clean GaN(10-10), etch step *GaCl + Cl2(g) → *GaCl-Cl + Cl (on 1 N) (Cl2 splitting its Cl-Cl bond; once the site has reacted with 1 Cl2), 0.99 nm² slab cell / rev-vdW-DF2//r²SCAN+rVV10 (remark: not checked against measurements; a barrierless path may exist; a higher saddle may lie on the way; a lower path may exist; the saddle covers only a later part of the step) / activation barrier relative to the initial state 0.50 eV / TS energy relative to separated reactants -2.15 eV
Cl_O defect in a-In-Ga-Zn-O with a cation ratio of In:Ga:Zn = 3:2:1, O site, defect-free cell: d(O–Ga) = 1.88 Å, d(O–Zn) = 1.98 Å, d(O–In) = 2.36, 2.58 Å / HISS (remark: a learned potential made the glass; not checked against measurements; one site in one model; includes a lasting rearrangement of the glass) / transition level ε(1-/1+) measured down from the CBM -0.61 eV
gas-phase dissociation CrO2HEt⁺ (rearranged) → Cr(O)HEt + O⁺ / ωB97M-V//ωB97X-D3(BJ) (remark: not checked against measurements; unsure, as CCSD(T) disagrees; the double hybrid and the other functionals disagree) / energy change on dissociation at 0 K 11.83 eV
gas-phase reaction Y(OMe)3 + NH3 → Y(NH2)(OMe)2 + MeOH / transition-state theory on PBE0-D3(BJ)//ωB97M-V (remark: not checked against measurements; the saddle lies below the separated products; the reactants first form a complex; the barrier from the reactants' complex may be much higher) / log10 of the pseudo-first-order rate constant in s⁻¹ at 100 Pa of co-reactant and 200 °C -1.7 / log10 of the pseudo-first-order rate constant in s⁻¹ at 100 Pa of co-reactant and 300 °C -0.2 / log10 of the pseudo-first-order rate constant in s⁻¹ at 100 Pa of co-reactant and 400 °C 0.9
single gas-phase pair of neutral Li and Sc atoms, lowest electronic state found, classical scattering, repulsive part of the potential, Sc projectile on a stationary Li target, lab-frame energy / scalar-relativistic r²SCAN (remark: not checked against measurements) / stopping cross section due to elastic nuclear collisions at 748 eV 287 eV Å² / stopping cross section due to elastic nuclear collisions at 2243 eV 394 eV Å² / stopping cross section due to elastic nuclear collisions at 7478 eV 506 eV Å² / stopping cross section due to elastic nuclear collisions at 22433 eV 519 eV Å²
Si(111) with one H bonded to every outermost Si atom, etch step I2(g) → I (on its neighbour I) + I (on the site's own Ge), with the surface's Ge-I parted, which frees I2 (the first reaction of I2 near the Ge-Si back bond of (*Si)GeI3), 1.15 nm² slab cell / HSE06-D3(BJ)//r²SCAN+rVV10 (remark: not checked against measurements) / energy of adsorption before the reaction step (negative if bound) -0.75 eV / reaction energy from the separated reactants to the product -0.72 eV
the gas-phase dissociative ionization e⁻ + CrF2 → CrF + F⁺ + 2 e⁻ / B2GP-PLYP-D3(BJ)//ωB97X-D3(BJ) (remark: not checked against measurements) / thermochemical onset at 0 K 22.56 eV
MoS2 (space group P6_3/mmc, #194), 2H structure, tensile strain applied along [2-1-10], other strain components free to relax / r²SCAN+rVV10 / true stress σ at a tensile strain of 15% 17.3 GPa
TiO2/HfO2 superlattice (rutile phase, (101) stacking), alternating blocks of 2 and 1 cation layers, unstressed cell, P21/c, crystallographic axes of ideal rutile / DFT-LDA (remark: not checked against measurements; the rutile cell can't hold a distortion that may lower it) / a 4.620 Å / b 4.643 Å / unit cell parameter c 3.015 Å / formula unit volume Vfu 32.34 Å^3 / maximum lattice angle deviation from 90° 0.2 deg
gas-phase dissociation In(tBu)2 → In(tBu) + tBu / PBE0-D3(BJ)//ωB97X-D3(BJ) (remark: not checked against measurements) / dissociation energy at 0 K 0.65 eV
the reaction CHNH2* → CHNH* + H* on Si-terminated CoSi2(111) / rev-vdW-DF2 (remark: this method missed its lab check) / activation barrier relative to the adsorbed reactant 0.98 eV
Cu diffusion along the (10-13)[1-210] symmetric tilt grain boundary in hcp Ru / RPBE (remark: the same calculation in r2SCAN missed its lab check) / relative energy of substitutional Cu, referenced to the most stable Cu state there 0.00 eV / energy of the Cu–vacancy complex on Ru sites above the most stable Cu configuration there 1.77 eV
one CH4 molecule on free-standing graphene with a six-atom hole (one ring) whose 6 rim atoms are replaced by O / r²SCAN+rVV10 / ZPE corr. at the pass-through TS vs. free gas 0.103 eV
wurtzite AlN (space group P63mc), Hf migration by the interstitial mechanism, path: the lowest for long-range travel within one plane, charge +2 / r2SCAN meta-GGA (remark: not checked against measurements) / diffusion energy barrier 2.57 eV
amorphous In-Zn mixed oxide with a molar In-to-Zn ratio of 1:3, O atom (bonded to 1 In and 3 Zn; 2.92 Å from the defect) at an O vacancy holding two H (charge 0; as two H on metals; the missing O was bonded to 3 In and 1 Zn; nearest metals In at 2.1 Å, Zn at 2.1 Å, In at 2.2 Å, In at 2.6 Å and Zn at 2.9 Å) / r2SCAN meta-GGA (remark: not checked against measurements; a learned potential made the glass; with the core hole its sign may differ) / initial-state oxygen 1s core-electron binding energy minus its mean value in the film without defects -0.45 eV / O 1s binding energy shift in the initial-state approximation, relative to the same atom without the defect -0.10 eV
bulk solid AgCl (space group Fm-3m), etch reaction AgCl(s) + Hacac(g) → Ag(acac)(g) + HCl(g) / rev-vdW-DF2//r²SCAN+rVV10 (remark: only r2SCAN+rVV10 has a lab check's verdict) / overall reaction energy, normalised to the number of atoms removed 2.78 eV
a-InGaZnO4, O atom (bonded to 1 In and 3 Zn; 2.79 Å from the defect) at an O vacancy holding one H (charge -1; as H on metal; the missing O was bonded to 1 Ga and 3 Zn; nearest metals Zn at 1.8 Å, Zn at 1.9 Å, Zn at 2.0 Å, Ga at 3.0 Å and In at 3.3 Å) / HSE06 on r²SCAN geometries (remark: such values missed their lab check; a learned potential made the glass; it may ionize in a larger cell; metals trap two of the electrons, and in HSE06 such forms are almost never as stable as charge +1; the sign means little, as η is near 1) / ¹⁷O quadrupole coupling C_Q (eQV_zz/h) 1.70 MHz
polar orthorhombic (Pca21) Hf0.5Zr0.5O2 with Sc on 6.25% of the cation sites, compensating vacancies on 1.56% of the O sites and uncompensated vacancies on 1.56% of the O sites, stress-free, one quasi-random Hf15Zr15Sc2O62 cell, single domain, axis 1 the long one and 3 along the polarization as counted from fluorite / DFT-LDA (remark: not checked against measurements) / piezoelectric charge coefficient (d33) -3.4 pm/V / piezoelectric charge coefficient (d31) -0.5 pm/V / piezoelectric charge coefficient (d32) -2.3 pm/V / piezoelectric charge coefficient (d15) -1.5 pm/V / piezoelectric charge coefficient (d24) 7.9 pm/V / thin-film piezoelectric coefficient d33,f along c, substrate-clamped -4.40 pm/V
(010) face of orthorhombic NiSi (Pnma, b shortest), initially bare, with fluorine adsorbed at an areal density of 7.1 atoms nm⁻², 1.13 nm² slab cell / r²SCAN+rVV10 (remark: a rebuilt layer, which a real surface needn't reach; the starting surface has a lower form) / ⟨q_Bader⟩, added F, CN_Si = 1 -0.87 e / average F-Si distance for added F with 1 bonded Si neighbors 1.596 Å
near-interface Ga dangling bond with three N back-bonds at SiO2/GaN(1-100), within GaN, 0.7 Å from interface no. 2 / HSE06 hybrid DFT (remark: one site in one model; one charge is only metastable; this method failed its lab check on Si and SiC) / (0/-1) charge transition level above the VBM of GaN 3.79 eV / Ec − E(0/-1), GaN -0.58 eV / thermodynamic charge-state transition energy (0/-1) measured from the valence band top of amorphous SiO2 5.06 eV / thermodynamic transition level (0/-1), energy below the conduction band minimum of amorphous SiO2 2.42 eV
wurtzite Ga0.75Sc0.25N with In on 4.17% of the cation sites, stress-free, one quasi-random Ga34Sc12In2N48 cell, uniform polarization reversal through the layered hexagonal structure / r²SCAN+rVV10 / average volume per cation in the transition-state structure 23.39 Å^3 / c/a at the transition state 1.339 / calculated energy band gap (at the transition state) 1.93 eV
Y3PbC (space group Pm-3m, #221), at the r2SCAN equilibrium geometry / LAK + Boltzmann transport with a constant mean free path (remark: not checked against measurements) / transverse Lorentz-force magnetoresistance Δρ/ρ (mean over three axes, B × MFP = 100 T nm) 0.56 % / transverse Lorentz-force magnetoresistance Δρ/ρ (mean over three axes, B × MFP = 1000 T nm) 18 % / longitudinal orbital magnetoresistance Δρ/ρ at Bℓ = 100 T nm, averaged over three axes 0.10 % / longitudinal orbital magnetoresistance Δρ/ρ at Bℓ = 1000 T nm, averaged over three axes 2.1 %
gaseous InH3(CO), name: carbonyltrihydridoindium / ωB97M-V//ωB97X-D3(BJ) (remark: not checked against measurements) / vertical IP 10.33 eV / adiabatic IE to a weakly bound cationic complex of fragments 9.35 eV / adiabatic electron affinity (EA_a) 0.55 eV / E(neutral) − E(anion) at the anion's equilibrium geometry 1.48 eV
the gas-phase reaction SiBr2(CH3)2 → SiBr(CH2)(CH3) + HBr / rev-vdW-DF2//PBE0-D3(BJ) (remark: the same calculation in ωB97M-V missed its lab check on main-group barriers; the saddle lies below the separated products) / ΔH‡_298 (single step) 271.9 kJ mol⁻¹